Computed values

With HSE, we obtain for Sb on Si's site in zinc-blende SiGe (space group F-43m) (an ordered alloy, in its lowest form at each charge) (remark: not checked against measurements) an isotropic elastic dipole in charge state +1 with the Fermi level at the VBM (positive for lattice expansion) of 7.2 eV.